{"formula": "Pt12In3Ge", "sg": "P4/mmm", "xc": "r²SCAN", "5d orbital population per Pt atom (occupied states)": 9.0, "centroid of the occupied Pt 5d PDOS (EF = 0) [eV]": -3.22, "5s orbital population per In atom (occupied states)": 1.2, "centroid of the occupied In 5s PDOS (EF = 0) [eV]": -6.32, "5p orbital population per In atom (occupied states)": 2.1, "centroid of the occupied In 5p PDOS (EF = 0) [eV]": -4.74}
{"formula": "TlSb4F13", "sg": "I-4", "xc": "r²SCAN", "5p orbital population per Sb atom (occupied states)": 1.2, "VBM-referenced center of mass of the occupied Sb 5p partial DOS [eV]": -3.46, "2p orbital population per F atom (occupied states)": 5.6, "VBM-referenced center of mass of the occupied F 2p partial DOS [eV]": -3.15}
{"formula": "Ra2HfSe4", "sg": "I4/mmm", "xc": "r²SCAN+rVV10", "5d orbital population per Hf atom (occupied states)": 2.8, "4p orbital population per Se atom (occupied states)": 5.0, "VBM-referenced center of mass of the occupied Se 4p partial DOS [eV]": -1.77}
{"formula": "NdCu4Al8", "sg": "I4/mmm", "xc": "r²SCAN", "5d orbital population per Nd atom (occupied states)": 2.8, "centroid of the occupied Nd 5d PDOS (EF = 0) [eV]": -2.86, "3d orbital population per Cu atom (occupied states)": 9.7, "centroid of the occupied Cu 3d PDOS (EF = 0) [eV]": -4.32, "3p orbital population per Al atom (occupied states)": 2.3, "centroid of the occupied Al 3p PDOS (EF = 0) [eV]": -4.34}
{"formula": "TiRu3Ga2", "sg": "P4/mmm", "xc": "r²SCAN", "3d orbital population per Ti atom (occupied states)": 2.7, "centroid of the occupied Ti 3d PDOS (EF = 0) [eV]": -2.36, "4d orbital population per Ru atom (occupied states)": 7.4, "centroid of the occupied Ru 4d PDOS (EF = 0) [eV]": -2.20, "4s orbital population per Ga atom (occupied states)": 1.0, "centroid of the occupied Ga 4s PDOS (EF = 0) [eV]": -7.35}
{"formula": "Y3RhPd2InSn2", "sg": "Amm2", "xc": "r²SCAN", "5p orbital population per Sn atom (occupied states)": 2.9, "centroid of the occupied Sn 5p PDOS (EF = 0) [eV]": -2.77}
{"formula": "Cr2Pu5S12", "sg": "C2/m", "xc": "r²SCAN", "3d orbital population per Cr atom (occupied states)": 4.7, "VBM-referenced center of mass of the occupied Cr 3d partial DOS [eV]": -2.52, "6d orbital population per Pu atom (occupied states)": 2.1, "5f orbital population per Pu atom (occupied states)": 5.1, "VBM-referenced center of mass of the occupied Pu 5f partial DOS [eV]": -1.44, "3p orbital population per S atom (occupied states)": 4.5}
{"formula": "Cs2NaGaCl6", "sg": "P-3m1", "xc": "r²SCAN+rVV10", "5p orbital population per Cs atom (occupied states)": 6.0, "VBM-referenced center of mass of the occupied Cs 5p partial DOS [eV]": -5.90, "4s orbital population per Ga atom (occupied states)": 0.9, "VBM-referenced center of mass of the occupied Ga 4s partial DOS [eV]": -6.60, "4p orbital population per Ga atom (occupied states)": 1.6, "3p orbital population per Cl atom (occupied states)": 5.6}